Computed values

r²SCAN predicts that hexagonal Hf5GaSn3 (space group P6_3/mcm, no. 193) has an adhesion energy per unit area on MgO(001) from r2SCAN DFT of 0.65 J/m2.

r²SCAN predicts that MoSi2-type FeAl2 (partner: MgO(001), face: (0 0 1)) has an adhesion energy per unit area on MgO(001) from r2SCAN DFT of 1.70 J/m2, a wetting ratio on MgO(001) (r2SCAN) of 0.53 and a γ_int with MgO(001) (r²SCAN) of 0.99 J/m2.

r²SCAN gives WRh (space group Pmma) an adhesion energy per unit area on MgO(001) from r2SCAN DFT of 0.47 J/m2, a γ_int with MgO(001) (r²SCAN) of 3.00 J/m2 and a wetting ratio on MgO(001) (r2SCAN) of 0.10.

r²SCAN gives orthorhombic Cu5Au (space group Cmmm, no. 65) an adhesion energy per unit area on MgO(001) from r2SCAN DFT of 0.40 J/m2, a γ_int with MgO(001) (r²SCAN) of 2.08 J/m2 and a wetting ratio on MgO(001) (r2SCAN) of 0.14.

r²SCAN predicts that tetragonal FeGe (space group P4/mmm, no. 123) (partner: MgO(001), face: (0 0 1)) has an adhesion energy per unit area on MgO(001) from r2SCAN DFT of 0.40 J/m2.

r²SCAN predicts that orthorhombic LuCoSn (space group Pnma, no. 62) has an adhesion energy per unit area on MgO(001) from r2SCAN DFT of 0.41 J/m2, a γ_int with MgO(001) (r²SCAN) of 1.85 J/m2 and a wetting ratio on MgO(001) (r2SCAN) of 0.17.

r²SCAN gives Co2Si (space group Pnma) an adhesion energy per unit area on MgO(001) from r2SCAN DFT of 0.49 J/m2, a γ_int with MgO(001) (r²SCAN) of 2.82 J/m2 and a wetting ratio on MgO(001) (r2SCAN) of 0.11.

r²SCAN predicts that rock-salt YBi (space group Fm-3m) has an adhesion energy per unit area on MgO(001) from r2SCAN DFT of 0.32 J/m2.

r²SCAN gives cubic Li2CuSn (space group F-43m, no. 216) (partner: MgO(001), face: (1 0 0)) an adhesion energy per unit area on MgO(001) from r2SCAN DFT of 1.02 J/m2.

r²SCAN predicts that Sc6Fe2Pb (space group Immm) has an adhesion energy per unit area on MgO(001) from r2SCAN DFT of 0.78 J/m2, a γ_int with MgO(001) (r²SCAN) of 1.54 J/m2 and a wetting ratio on MgO(001) (r2SCAN) of 0.32.

r²SCAN gives Sr3PtSn3 (space group Imm2) (partner: MgO(001)) an adhesion energy per unit area on MgO(001) from r2SCAN DFT of 0.22 J/m2 and a wetting ratio on MgO(001) (r2SCAN) of 0.29.

r²SCAN gives tetragonal W2B (space group I4/mcm, no. 140) an adhesion energy per unit area on MgO(001) from r2SCAN DFT of 0.56 J/m2.

r²SCAN gives trigonal Mg2B (space group P-3m1, no. 164) an adhesion energy per unit area on MgO(001) from r2SCAN DFT of 0.28 J/m2.

r²SCAN predicts that orthorhombic Fe3B (space group Pnma, no. 62) has an adhesion energy per unit area on MgO(001) from r2SCAN DFT of 0.77 J/m2.

r²SCAN gives hexagonal LiCu2Sn (space group P6_3/mmc, no. 194) an adhesion energy per unit area on MgO(001) from r2SCAN DFT of 0.27 J/m2, a γ_int with MgO(001) (r²SCAN) of 1.76 J/m2 and a wetting ratio on MgO(001) (r2SCAN) of 0.15.

r²SCAN predicts that monoclinic Cd2Ge2As3N (space group C2, no. 5) (partner: MgO(001)) has an adhesion energy per unit area on MgO(001) from r2SCAN DFT of 0.21 J/m2 and a wetting ratio on MgO(001) (r2SCAN) of 0.13.

r²SCAN gives Chevrel-phase Mo3Te4 an adhesion energy per unit area on MgO(001) from r2SCAN DFT of 0.09 J/m2, a γ_int with MgO(001) (r²SCAN) of 1.28 J/m2 and a wetting ratio on MgO(001) (r2SCAN) of 0.16.